At the optB88-vdW on rev-vdW-DF2 geometries level, an ordered monolayer of the alkyne C20H38 (R-C≡CH → RCC* + ½ H2, R = octadecyl) on clean Ag(111) single-crystal surface (surface density 3.97 molecules per nm², 2 in each cell) (remark: not checked against measurements; noisy by about 0.05 eV) shows a Φ_bare of 4.80 eV. According to HSE06 (partly with r2SCAN force constants) + T-matrix and Boltzmann transport, Si on O's site in bixbyite In2O3 (Ia-3) (charge +4, Si relaxed off the site, like an interstitial beside a vacancy, no free-carrier scattering, 1e20 defects/cm³) (remark: the same calculation in r2SCAN missed its lab check on dopants that give free carriers; the defect's scattering is probably a little low) has a mean phonon-defect scattering rate τ⁻¹ at 0.5 THz from the force-constant perturbation VK alone of 1.3 ns⁻¹, a mean phonon-defect scattering rate τ⁻¹ at 1 THz from the force-constant perturbation VK alone of 30 ns⁻¹, a mean phonon-defect scattering rate τ⁻¹ at 1.5 THz from the force-constant perturbation VK alone of 290 ns⁻¹, a mean phonon-defect scattering rate τ⁻¹ at 2 THz from the force-constant perturbation VK alone of 290 ns⁻¹, a mean phonon-defect scattering rate τ⁻¹ at 3 THz from the force-constant perturbation VK alone of 220 ns⁻¹ and a mean phonon-defect scattering rate τ⁻¹ at 4 THz from the force-constant perturbation VK alone of 190 ns⁻¹. At the PBEsol on HSE06 geometries level, La on Zr's site next to interstitial H in monoclinic ZrO2 (P21/c) (charge -1, spin 1/2, about C1 symmetry, nucleus: Zr with 7 O at 2.09 to 2.27 Å, 3.32 Å from the atom with the most spin) (remark: not checked against measurements; this charge is never the stable one; the sign means little, as η is near 1) shows a quadrupole interaction constant eQV_zz/h for zirconium-91 of -18.5 MHz. According to ωB97X-D3(BJ), an intermediate of the gas-phase ligand exchange Ni(acac)2 + Al(CH3)2Cl → Ni(acac)Cl + Al(acac)(CH3)2 (triplet, with both the old and the new bonds; acac: acetylacetonate) has a Ni–O distance (bond broken in the reaction) of 2.00 Å, a Ni–O Mayer BO (bond cleaved in the reaction) of 0.69, an Al–Cl distance (bond broken in the reaction) of 2.24 Å, an Al–Cl Mayer BO (bond cleaved in the reaction) of 0.75, a Ni–Cl distance (bond formed in the reaction) of 2.42 Å and a Mayer bond order of the Ni–Cl bond formed in the reaction of 0.44. At the HSE06 on r2SCAN geometries level, an O atom (bonded to 2 Ga and 2 Zn; 3.45 Å from the defect) at an O vacancy holding two H (charge +2; as one H on metal and a hydroxyl; the missing O was bonded to 2 In and 1 Zn; nearest metals In at 1.8 Å, Zn at 2.5 Å, Zn at 2.7 Å, In at 2.8 Å and Zn at 3.2 Å) in amorphous multicomponent oxide with In, Ga and Zn cations in a mole ratio of 2:1:2 (remark: such values missed their lab check; a learned potential made the glass; the structure isn't a minimum in HSE06; includes a lasting rearrangement of the glass) shows a ¹⁷O quadrupole coupling C_Q (eQV_zz/h) of -3.44 MHz. At the r2SCAN+rVV10 level, Mn_ad on free-standing ML 2H-WSe2 (remark: not checked against measurements) shows a binding energy of the free neutral atom to the sheet (positive if bound) of 0.55 eV. According to DFT (r2SCAN), an excess nitrogen atom in a-Ta50C25N25 (single cell, highest saddle of the easiest percolating path, neighbours C 1.48, Ta 2.06, Ta 2.06, Ta 2.09 Å, no ZPE) (remark: not checked against measurements; a cell of the glass isn't fully settled; the settled glass's own saddles weren't calculated, which makes the barrier unsure; exchange with the host's own atoms wasn't searched, and may be easier; for H in metallic glasses such barriers are mostly above the measured ones; a learned potential made the glass) has an activation energy of permeability (per atom, from N2 gas) of 1.38 eV. According to DFT (r2SCAN), diamond (Fd-3m) with Sb on 0.781% of the C sites (1.4×10²¹ cm⁻³) (periodic array of neutral dopants, at the undoped r2SCAN lattice, no spin-orbit coupling) (remark: the same calculation in HSE06 missed its lab check) has a Fermi level with the valence band maximum set to zero of 4.408 eV, an optical m* for n-type carriers of 0.423 m_e and a Drude plasma frequency of 2.13 eV. According to DFT (r2SCAN), O_{N}–B_{Ga} in GaN (charge +1, Cs symmetry, local vibrational mode: the 3rd highest of 10, mostly of atoms other than the defect's B and O) has a harmonic wavenumber of 802 1/cm. At the RPBE on r2SCAN geometries level, In on Ru's site in Ru2Al3 (I4/mmm) (rich limits set by the pure elements or spontaneous vacancies, ignoring other compounds) (remark: not checked against measurements) shows an In impurity formation energy in the Ru-rich limit, referenced to bulk In of 2.58 eV and an In impurity formation energy in the Al-rich limit, referenced to bulk In of 0.89 eV. According to DFT (r2SCAN), Mn substituting for Ru at the coincidence interface of RuAl(110) with Ta-terminated WC-type TaN(0001) (most open Ru site, solute density 1/1.51 nm⁻², coincidence cell 6:10, twist 24.7°, ε(TaN) = 1.6%, -0.5%) (remark: not checked against measurements; an idealized interface, with no sites tried inside the TaN) has an energy of the segregated solute minus that of the solute on a substitutional site in bulk RuAl of 0.72 eV. According to hybrid DFT (HSE06), Y_{Hf}–Sr_{Hf} in HfO2 (#29) (lowest-energy configuration for each charge state) (remark: the pair may not be bound; not checked against measurements) has a P_min (q = -3, EF at VBM), lowest principal value of the elastic dipole tensor Pij (P > 0 for expansion) of 23.2 eV, an elastic dipole tensor, middle principal component, q = -3, EF at VBM, positive if the defect expands the lattice of 32.5 eV and a maximum eigenvalue of the elastic dipole tensor Pij for q = -3 and EF = E_VBM (positive = expansive) of 43.1 eV. At the r2SCAN+rVV10 level, a wurtzite-phase Al0.75Y0.25N (0001) layer between two grounded Zr-terminated ZrB2 (0001) contacts (8 cation planes thick, ordered alloy with zigzag chains of the rarer cation, AlB2-type ZrB2 strained to fit the film, abrupt single-domain model, at the interface that the polarization points toward) (remark: not checked against measurements; the electrode is strained by up to 5.6%) shows a height of the first electrode layer above the film's outermost cations of 2.54 Å, a buckling Δz of the first electrode plane of 0.17 Å, an areal charge density σ of the nearer electrode half from Bader analysis of 3.02 e/nm², a mean Bader charge q_Bader of the film's outermost N of -2.30 e and a Δz_max of the film's N beyond its outermost cations of -0.08 Å. At the r2SCAN+rVV10 level, a 1T-SnS2-monolayer-supported Pd4 cluster (energetically best mounded or standing shape) shows a minimum intra-cluster Pd-Pd bond length of 2.61 Å, a shortest distance to a surface S atom of 2.31 Å, a cluster net charge from Bader analysis of 0.56 e, a cluster net spin magnetic moment from Hirshfeld analysis of 0.0 μ_B and a cluster adhesion energy referenced to the unrelaxed gas-phase cluster in its supported shape (positive means bound) of 5.29 eV. According to rev-vdW-DF2, one Pt-for-Al substitution 5.7 Å deep in NiAl(100) with Al termination (remark: this method missed its lab check on pure metals; the clean slab may be magnetic) has a reaction energy ΔE for host + Pt(s) → Pt-substituted host + Al(s) of 0.67 eV. According to HSE06 on r2SCAN geometries, an O atom (bonded to 1 In, 1 Ga and 2 Zn; 3.35 Å from the defect) at interstitial H (charge +1; as a hydroxyl; nearest metals Ga at 2.3 Å, Ga at 2.6 Å, In at 2.8 Å, Zn at 2.9 Å and In at 3.0 Å) in non-crystalline InGaZnO4 formed by cooling at 3 kelvin per picosecond (remark: such values missed their lab check; a learned potential made the glass; includes a lasting rearrangement of the glass) has a ¹⁷O quadrupole coupling C_Q (eQV_zz/h) of -2.23 MHz. At the r2SCAN+rVV10 level, the reaction O-SiMe2Cl* + H2O → O-SiMe2(OH)* + HCl (co-reactant's ligand exchange; following O-H* + SiMe2Cl2 → O-SiMe2Cl* + HCl; the grafted Si is bonded to one O of the surface) on (101)-oriented alpha-cristobalite SiO2 with a silanol number of 4.9 OH/nm2 (all single silanols) (slab area 1.63 nm² per cell) shows a ΔE_ZPE for the forward barrier from the adsorbed state of 0.03 eV, a ZPE correction to the TS energy (relative to separated reactants) of 0.14 eV, a zero-point correction to the adsorption energy of the unreacted molecule of 0.11 eV and a ZPE(separated products) − ZPE(separated reactants) of -0.02 eV. According to TASK on r2SCAN geometries, InAs:B (F-43m, N_B = 2.8×10²⁰ cm⁻³, 1.56% of In sites) (regular array of uncharged dopant atoms, r2SCAN+rVV10-optimized cell of the undoped host, spin-orbit effects omitted) (remark: not checked against measurements) has a number of free charge carriers in the host bands per impurity atom of 0.00. According to LAK on r2SCAN geometries, an O atom (bonded to 4 In at 2.05 to 2.30 Å) in amorphous indium-zinc oxide (2:1 In:Zn) (defect-free quenched configuration #3) (remark: such values missed their lab check; a learned potential made the glass) has a ¹⁷O quadrupole coupling C_Q (eQV_zz/h) of -3.71 MHz. According to DFT (r2SCAN), Nb diffusing by the vacancy mechanism in AlIr (#221) (replacing aluminum, with an aluminum-site vacancy as its partner) (remark: this method missed its lab check; the ideal crystal is unstable in this method; may not be converged with the cell's size) has a diffusion activation energy at constant vacancy concentration of 3.25 eV. According to ωB97M-V//r2SCAN+rVV10, the ligand transfer F* + SiCl2(CH3)2 → Cl* + SiFCl(CH3)2, which hands Cl to the added Zn atom (originally bonded to 5 F) on ZnF2(110) with one added ZnF2 unit (1.65 nm² cell) (remark: r2SCAN+rVV10 missed its lab check on barriers) has an intrinsic barrier from the adsorbed state of 0.18 eV, a transition-state energy relative to the separated reactants of -0.82 eV and a reverse barrier from the adsorbed products of 0.97 eV. According to r2SCAN+rVV10, a shorted capacitor of wurtzite Al0.86Sc0.14N (0001) between N-ended TaN(111) electrodes (8 cation planes thick, ordered alloy with zigzag chains of the rarer cation, rock-salt TaN strained to fit the film, abrupt single-domain model, at the interface that the polarization points toward) (remark: not checked against measurements; an electrode reconstructed) has an interfacial Al–Ta contact density (Al in the film, Ta in the electrode) of 11.5 per nm², a shortest contact distance between film Al and electrode Ta atoms of 3.03 Å, a mean contact distance d(Al_film–Ta_electrode) of 3.23 Å, an interfacial Sc–Ta contact density (Sc in the film, Ta in the electrode) of 4.9 per nm², a shortest contact distance between film Sc and electrode Ta atoms of 3.17 Å and a mean contact distance d(Sc_film–Ta_electrode) of 3.36 Å. According to r2SCAN+rVV10, a C atom (in C7H9; bonded to H and 2 C, and to Ir of the surface; one of 2 alike) of the adsorbed product of the step Ru(EtCp)2 → Ru(EtCp)* + EtCp* on Ir(111)-(2×2)-O (θ = 1/4, fcc sites) (adsorbed at a surface density of 0.98 × 10¹⁴ per cm²) (remark: the product may have lower forms) has a d(C–H) of 1.09 Å, a smallest bond length d(C–C) of 1.44 Å, a length of the longest carbon–carbon bond of 1.50 Å, a r(C_ads–Ir_surf) of 2.18 Å and a height relative to the topmost heavy atom of the surface before adsorption of 1.0 Å. According to DFT (r2SCAN), an O atom (bonded to 1 Ga and 2 Zn; 3.84 Å from the defect) at an O vacancy (charge +2; the missing O was bonded to 2 Ga and 1 Zn; nearest metals Ga at 1.7 Å, Ga at 2.3 Å, Zn at 2.5 Å, Ga at 3.4 Å and Zn at 3.7 Å) in amorphous multicomponent oxide with In, Ga and Zn cations in a mole ratio of 2:3:1 (remark: such values missed their lab check; a learned potential made the glass; includes a lasting rearrangement of the glass) has a ¹⁷O quadrupole coupling C_Q (eQV_zz/h) of 3.77 MHz and an electric-field-gradient (EFG) asymmetry η of 0.55. According to ωB97M-V//ωB97X-D3(BJ), the gas-phase silylation Cu(acac)2 + SiH2Cl2 → Cu(SiHCl2)(acac) + Hacac, with Hacac as the enol form of acetylacetone (Hacac: acetylacetone (enol), acac: acetylacetonate) (remark: not checked against measurements) has an enthalpy barrier at 298 K with respect to the free reactants on the doublet potential energy surface of 141.8 kJ/mol. At the LAK on r2SCAN geometries level, an O atom (bonded to 2 In and 1 Ga; 2.37 Å from the defect) at an O vacancy holding one H (charge -1; as H on metal; the missing O was bonded to 3 In and 1 Ga; nearest metals Ga at 1.7 Å, In at 2.0 Å, In at 2.4 Å, In at 2.7 Å and In at 2.9 Å) in amorphous indium-gallium oxide (1:1 In:Ga) (remark: such values missed their lab check; a learned potential made the glass; the structure isn't a minimum in HSE06; it may ionize in a larger cell; metals trap two of the electrons, and in HSE06 such forms are almost never as stable as charge +1) shows a ¹⁷O quadrupole coupling C_Q (eQV_zz/h) of 4.88 MHz. At the r2SCAN molecular dynamics level, one impact of a neutral 25 eV Cl atom on free h-BN monolayer in vacuum (at normal incidence onto a 0 K slab, trajectory passing 0.71 Å from B and 0.73 Å from N, both at the top, depths measured from the host's highest atom, positive downward, negative above) (remark: one trajectory, not a mean) shows an instantaneous penetration depth of the projectile at 0.8 fs of -3.41 Å, an instantaneous penetration depth of the projectile at 6.1 fs of -2.78 Å, an instantaneous penetration depth of the projectile at 11.5 fs of -2.15 Å, an instantaneous penetration depth of the projectile at 16.9 fs of -1.54 Å, an instantaneous penetration depth of the projectile at 22 fs of -1.08 Å and an instantaneous penetration depth of the projectile at 25.2 fs of -0.90 Å. According to DFT (r2SCAN), Sb_{Ge}–In_{Ge} in Ge (lowest-energy configuration for each charge state) has a defect relaxation volume for q = 0 of 22.7 Å3, a strain derivative of the formation energy in charge state 0 under tensile biaxial strain in the (001) plane of -132 meV/%, a lowest slope of formation energy vs. tensile strain among defect orientations, uniaxial stress along [110], charge 0 of -68 meV/% and a dE_f/dε for uniaxial stress ∥ [110] (ε > 0 in tension, q = 0, max. over orientations) of -61 meV/%. At the DD-r2SCAN level, Mg_{Si} in 3C-SiC (#216) (μ_tot(q = -1) = 1 μB, μ_tot(q = -2) = 0 μB) shows a (2-/-) charge transition level above the VBM of 1.42 eV and a (2-/-) charge transition level below the CBM of 1.18 eV. At the harmonic transition-state theory on r2SCAN+rVV10//rev-vdW-DF2 level, the reaction SiH2CH3* → CH3* + SiH2* on Si/Ti-terminated C54-TiSi2(131) (axes a < b < c) (remark: the same calculation in rev-vdW-DF2 missed its lab check on barriers; the saddle has no imaginary mode on a rigid slab) shows a log10(kf/s⁻¹) at 200 °C of 7.3, a log10(kf/s⁻¹) at 300 °C of 8.3, a log10(kf/s⁻¹) at 400 °C of 9.0 and a 300 °C reverse rate constant per site at unit coverages, log10(k/s⁻¹) of 9.3. According to r2SCAN+rVV10, polar Pca2₁ HfO2 containing Lu on 6.25% of cation sites together with compensating O-site vacancies on 1.56% of O sites (epitaxial constraint: polar phase (111), biaxial strain -2%, orientation of lowest energy for this phase, 1 SQS, Hf30Lu2O63) has a mean net Bader charge of Lu of 2.20 e, a mean net Bader charge of Hf of 2.72 e and a mean net Bader charge of O of -1.37 e. According to harmonic transition-state theory on optB88-vdW//rev-vdW-DF2, the reaction Ni(tmeda)Cl2* → Ni(CH3N(CH2)CH2CH2N(CH3)CH3)Cl2* + H* on Ni/Si-terminated NiSi(111) precovered with 2.6 N(CH3)2 per nm² (1.54 nm² cell, tmeda: tetramethylethylenediamine) (remark: the same calculation in rev-vdW-DF2 missed its lab check on clean surfaces' barriers; an adsorbed state may be short-lived; the barrier may be too low, as DFT didn't follow the whole path; may be too fast, as any rise to the separated fragments isn't counted) has a log10(kf/s⁻¹) at 200 °C of 1.4, a log10(kf/s⁻¹) at 300 °C of 3.5 and a log10(kf/s⁻¹) at 400 °C of 5.0.